First-principles data

formula & space group & theory & formation energy from the elements [eV per atom] \\
\hline
InAl$_{2}$Sb$_{3}$ & Imm2 & r2SCAN+D3(BJ) & -0.22 \\
Sc2Ni2Pb & Immm & HSE06 & -0.48 \\
La2InSi & Amm2 & BEEF-vdW & -0.55 \\
ZrIr2Zn & P4/mmm & r2SCAN+SOC & -0.71 \\